DFT results

rutile TiO2 with 2 Al for Ti and 1 O vacancy in 8 formula units, lowest arrangement found, (101) film clamped to the lattice of MoO2, space group P1, the ideal rutile cell's axes
functional: PBEsol
remark: the same calculation in r2SCAN+rVV10 missed its lab check; the cell is polar, so this may be a frozen ferroelectric's response; r2SCAN+rVV10 missed a lab check of how strain shifts anatase's soft mode; undoped rutile TiO2 comes out much too soft
soft-mode frequency along a: 94 cm-1
soft-mode frequency along b: 94 cm-1
soft-mode frequency along c: 94 cm-1
soft-mode share of the ionic permittivity along a: 0.15
soft-mode share of the ionic permittivity along b: 0.18
soft-mode share of the ionic permittivity along c: 0.12

gas-phase dissociation Ta(NtBu)H⁺ → TaH⁺ + NtBu
functional: ωB97M-V//ωB97X-D3(BJ)
remark: not checked against measurements
dissociation energy at 0 K: 6.42 eV

the gas-phase dissociative electron attachment e⁻ + tBuBr → CH3CBr(CH2)CH3 + H⁻, parent molecule: tert-butyl bromide
functional: ωB97M-V//ωB97X-D3(BJ)
remark: not checked against measurements
thermochemical threshold energy at 0 K: 3.46 eV

O_i defect in amorphous In-Ga-Zn oxide, cation ratio In:Ga:Zn = 5:1:3, at a site where it rests at charge 0 as a peroxide ion, with O bonded to Zn at 2.02 Å, Zn at 2.03 Å, In at 2.40 Å, and O bonded to In at 2.13 Å, In at 2.14 Å
functional: r2SCAN
remark: a learned potential made the glass; not checked against measurements, and a related check on crystals missed; the RPA puts such levels lower in energy; one site in one model; includes a lasting rearrangement of the glass
transition level below conduction band (0/-2): 0.57 eV

ruthenium monoaluminide in Pm-3m, no. 221, surface step with line direction [1-11] on the (110) plane, unreconstructed, one layer high, from the vicinal (3 2 -1) surface with terraces 6.1 Å wide, for the Ru atom with 8 neighbours within 3.09 Å
functional: PBEsol
outward displacement from the bulk site (normal to the vicinal surface): -0.19 Å
mean change in its bond lengths from the bulk: -2.8 %
centre of its occupied d states (relative to the Fermi level): -1.88 eV

magnesium- and zirconium-codoped wurtzite AlN, with 8.33% and 8.33% of cation sites occupied, respectively, (0001) film at +1% biaxial strain, one quasi-random Al40Mg4Zr4N48 cell, single domain
functional: r2SCAN+rVV10
remark: this method missed its lab check
piezoelectric constant d33,f of a clamped film (along its normal): 7.84 pm/V

magnesium-doped o-HfO<sub>2</sub> (Pbcn), dopant content 3.12% of cation sites, compensating oxygen-vacancy content 1.56% of oxygen sites, clamped to the polar phase's (001) plane at 0% biaxial strain, in its own lowest orientation, one quasi-random Hf31MgO63 cell
functional: r2SCAN
remark: not checked against measurements
energy relative to the polar Pca21 film: 50.7 meV per formula unit

GaAs in F-43m, in uniaxial strain normal to (110), lateral lattice held
functional: HSE06 on r2SCAN geometries
remark: on a coarse k-mesh that may miss the band edges
band gap (at r2SCAN's highest stress): 0.46 eV

3C-SiC in F-43m, interstitial Si, 3C polytype, charge +1, spin 1/2, about Cs symmetry, nucleus: Si with 3 C at 1.75 to 1.95 Å and 4 Si at 2.14 to 2.48 Å, part of the defect and with the most spin
functional: PBEsol on HSE06 geometries
remark: this charge is never the stable one; the state is in doubt
net spin on the atom (in its Voronoi cell): 0.266 electrons

zinc-blende Si<sub>0.5</sub>Ge<sub>0.5</sub>, selenium-on-silicon substitution (Se<sub>Si</sub>), an ordered alloy, net spin 0 μB at charge +2 and 1 μB at charge +1
functional: HSE06
remark: such barriers missed their lab check, and real ones can be far lower
classical capture barrier from the configuration-coordinate curves (hole capture at charge +1): 1.35 eV
Marcus capture barrier (hole capture at charge +1): 1.26 eV

Si2ON2 in Cmc21, interstitial Ti
functional: HSE06
distance from the Ti atom to its nearest neighbour, O (charge -3): 1.93 Å

α-Al2O3 in R-3c, Si on Al's site next to a vacancy of Al, charge -1, spin 1/2, about C1 symmetry, nucleus: Al with 6 O at 1.84 to 1.99 Å, 1.99 Å from the atom with the most spin
functional: r2SCAN on HSE06 geometries
quadrupole coupling eQVzz/h of ²⁷Al: 4.03 MHz
net spin on the atom (in its Voronoi cell): -0.006 electrons